Crystal	Symmetry	Theory	Theoretical smallest direct gap [eV]
indium monochloride (InCl)	Cmcm	r2SCAN	1.529